Simulation summary

DFT (r2SCAN) run on PbTiF6 [Fm-3m], -3% uniaxial strain along [001] (remark: without LO-TO splitting) finished: highest Γ-point phonon frequency = 656 1/cm
r²SCAN+D3(BJ)-ATM run on Li3Ag2AuF6 [C2/m] (remark: without LO-TO splitting) finished: highest Γ-point phonon frequency = 521 1/cm